r2SCAN predicts that Cd substituting for Ag in B11 TiAg in P4/nmm (1 in 16) has a lattice constant a of 2.906 Å, a c-axis lattice parameter of 8.154 Å, an avg. dopant–NN distance (12 neighbors) of 2.940 Å and a ΔV/V (per-atom volumes) of 0.490 %.
r2SCAN gives Sn$_7$Ge$_2$Si$_5$ in Imm2, no. 44 a lattice constant a of 4.229 Å, a cell parameter along the b axis of 4.262 Å and a c-axis lattice parameter of 42.63 Å.
r2SCAN+D3(BJ) predicts that an arsenic substitutional on selenium (3-fold site) in Sb$_2$SeTe$_2$ in P$\bar{1}$, no. 2 (site fraction 1/6) has a lattice constant a of 4.168 Å, a cell parameter along the b axis of 11.04 Å, a c-axis lattice parameter of 11.31 Å, an avg. dopant–NN distance (3 neighbors) of 2.741 Å and a ΔV/V (per-atom volumes) of -0.895 %.
r2SCAN predicts that Ta$_2$Ga intermetallic in I4/mmm, no. 139 has a lattice constant a of 3.415 Å, a c-axis lattice parameter of 8.754 Å, a volumetric mass density of 14.04 g/cm³, a mean NN distance of 2.814 Å and a Ta–neighbour distance averaged over the 10 closest atoms of 2.842 Å.
r2SCAN predicts that Hf$_3$RhCo$_2$ intermetallic in Cmmm, no. 65 has a lattice constant a of 4.491 Å, a cell parameter along the b axis of 13.39 Å, a c-axis lattice parameter of 3.172 Å, a volumetric mass density of 13.16 g/cm³, a mean NN distance of 2.706 Å and a smallest interatomic separation of 2.689 Å.
r2SCAN predicts that a strontium substitutional on lanthanum in La$_4$Rh intermetallic in I4$_1$/amd, no. 141 (site fraction 1/24) has a lattice constant a of 8.916 Å, a c-axis lattice parameter of 8.816 Å, an average distance from the impurity site to its closest neighbour of 2.976 Å and a ΔV/V (per-atom volumes) of 1.087 %.
r2SCAN gives Ta$_3$V$_2$CN$_4$ in P$\bar{6}$m2, no. 187 a lattice constant a of 2.892 Å and a c-axis lattice parameter of 13.91 Å.
r2SCAN predicts that HfAuAg intermetallic in P4/nmm, no. 129 has a lattice constant a of 3.453 Å and a c-axis lattice parameter of 9.401 Å.
r2SCAN predicts that a palladium substitutional on aluminum in 2H-AlN (site fraction 1/36) has a lattice constant a of 3.115 Å, a c-axis lattice parameter of 4.999 Å, an avg. dopant–NN distance (4 neighbors) of 2.093 Å and a ΔV/V (per-atom volumes) of 0.972 %.
PBEsol gives Ti substituting for Lu (8-fold site) in Lu5Sn3 in P63/mcm (5% Ti) a lattice constant a of 8.622 Å, a c-axis lattice parameter of 6.203 Å, an avg. dopant–NN distance (8 neighbors) of 2.998 Å and a ΔV/V (per-atom volumes) of -1.630 %.
r2SCAN gives TlCdSbBr$_6$ in P312, no. 149 a lattice constant a of 7.219 Å and a c-axis lattice parameter of 7.226 Å.
r2SCAN predicts that AgGa$_2$AsSe$_2$ in I$\bar{4}$m2, no. 119 has a lattice constant a of 3.984 Å and a c-axis lattice parameter of 18.31 Å.
PBEsol predicts that Ti$_3$Mn$_2$ intermetallic in P4/mmm, no. 123 has a lattice constant a of 2.960 Å and a c-axis lattice parameter of 15.42 Å.
r2SCAN gives Os substituting for Ru in B20 RuGe in P213 (1 in 16) a lattice constant a of 4.860 Å, an avg. dopant–NN distance (13 neighbors) of 2.787 Å and a ΔV/V (per-atom volumes) of 0.208 %.
HSE06 predicts that Cd$_3$ZnS$_3$Se in Pmm2, no. 25 has a lattice constant a of 4.107 Å, a cell parameter along the b axis of 4.107 Å, a c-axis lattice parameter of 11.77 Å, a volumetric mass density of 4.832 g/cm³, a mean NN distance of 2.500 Å and a Zn–neighbour distance averaged over the 4 closest atoms of 2.394 Å.
HSE06 gives Sr$_2$CaGeTe$_4$ in P2/m, no. 10 a lattice constant a of 7.915 Å, a cell parameter along the b axis of 4.552 Å, a c-axis lattice parameter of 7.903 Å, a volumetric mass density of 4.936 g/cm³, a mean NN distance of 3.163 Å and a Ge–neighbour distance averaged over the 6 closest atoms of 3.099 Å.